Hg2USe2 (C2/m) by r2SCAN+rVV10 => unscreened plasma energy of free electrons 2.35 eV, least unscreened plasma energy over polarisations 1.52 eV, lowest plasmon 12.84 eV, sunlight absorbed by an opaque piece 66 %, daylight through a 10 nm film 41 %, width of hyperbolic range 0.02 eV
BaNi2InSn (P4/nmm) by DFT-r2SCAN => unscreened plasma energy of free electrons 3.97 eV, least unscreened plasma energy over polarisations 3.15 eV, lowest plasmon 11.24 eV, plasmonic quality −ε1/ε2 at 633 nm 0.44, sunlight absorbed by an opaque piece 40 %, daylight through a 10 nm film 39 %
Hf2Pt9Bi (P4/mmm) by DFT-r2SCAN => unscreened plasma energy of free electrons 2.28 eV, least unscreened plasma energy over polarisations 1.62 eV, lowest plasmon 12.97 eV, sunlight absorbed by an opaque piece 43 %, daylight through a 10 nm film 13 %, width of hyperbolic range 0.00 eV
La2PtTe (P63/mmc) by r2SCAN+rVV10 => unscreened plasma energy of free electrons 1.55 eV, least unscreened plasma energy over polarisations 1.02 eV, lowest plasmon 12.52 eV, sunlight absorbed by an opaque piece 58 %, daylight through a 10 nm film 59 %, width of hyperbolic range 0.12 eV